Calculated properties

AlGaPSb in P$\bar{4}$m2, no. 115 / DFT (LDA) (remark: doubtful: it includes the strain energy of another functional's geometry) / formation energy from the elements: -0.25 eV/atom